Simulation summary

DFT (r2SCAN) predicts that Sc₄Au₂O (space group I4/mmm, No. 139) has a net magnetic moment of 0.08 μB per atom.
DFT (r2SCAN) predicts that Li₇Yb₂CuN₄ (space group Imm2, No. 44) has a net magnetic moment of 0.01 μB per atom.
r2SCAN+rVV10 predicts that Fr₂LiPuI₆ (space group Fm3̄m, No. 225) has a net magnetic moment of 0.00 μB per atom.
r2SCAN+U gives NaUBrCl₄ (space group C2/m, No. 12) a net magnetic moment of 0.29 μB per atom.
r2SCAN+U gives K3Ag2PuBr9 (space group C2/m) a net magnetic moment of 0.27 μB per atom.
r2SCAN+U predicts that monoclinic FeAsO₄ has a net magnetic moment of 0.00 μB per atom.
DFT (r2SCAN) predicts that Nb₂VS₄ (space group C2/m, No. 12) has a net magnetic moment of 0.00 μB per atom.
DFT (r2SCAN) predicts that Sc₆AgTe₂ (space group Pnma, No. 62) has a net magnetic moment of 0.09 μB per atom.
DFT (r2SCAN) predicts that Ni₅MnSe₈ (space group F4̄3m, No. 216) has a net magnetic moment of 0.16 μB per atom.
r2SCAN+U gives Eu2YbWO6 (space group C2/m) a net magnetic moment of 1.40 μB per atom.
DFT (r2SCAN) predicts that CsPd(SO₄)₂ (space group P1̄, No. 2) has a net magnetic moment of 0.08 μB per atom.
DFT (r2SCAN) gives K2CaCu3F12 (space group C2/m) a net magnetic moment of 0.08 μB per atom.
r2SCAN+rVV10 gives Tl2Y2US6 (space group C2/m) a net magnetic moment of 0.00 μB per atom.
DFT (r2SCAN) predicts that Rb₂TaTe₃O₁₂ (space group R3̄m, No. 166) has a net magnetic moment of 0.00 μB per atom.
DFT (r2SCAN) predicts that CuV2Te2O10 (space group P-1) has a net magnetic moment of 0.00 μB per atom.
r2SCAN+rVV10 predicts that Sc2HCl3 (space group C2/m) has a net magnetic moment of 0.17 μB per atom.
DFT (r2SCAN) predicts that CoNiPt2 (space group P4/mmm) has a net magnetic moment of 0.95 μB per atom.
DFT (r2SCAN) predicts that Co₃Zn₁₀ (space group Fmm2, No. 42) has a net magnetic moment of 0.32 μB per atom.
DFT (r2SCAN) gives Na₂Cu₅Si₄O₁₄ (space group P1̄, No. 2) a net magnetic moment of 0.00 μB per atom.
DFT (r2SCAN) gives PuFe₂GeC (space group Cmcm, No. 63) a net magnetic moment of 0.00 μB per atom.
r2SCAN+rVV10 gives La₇SbS₅ (space group Cmcm, No. 63) a net magnetic moment of 0.00 μB per atom.
r2SCAN+rVV10 predicts that Fr₂Pa₂S₅ (space group Cmce, No. 64) has a net magnetic moment of 0.22 μB per atom.
DFT (r2SCAN) gives Ca₂PtScO₆ (space group P2₁/c, No. 14) a net magnetic moment of 0.10 μB per atom.
DFT (r2SCAN) predicts that Ca₄SnSb (space group P4/mmm, No. 123) has a net magnetic moment of 0.00 μB per atom.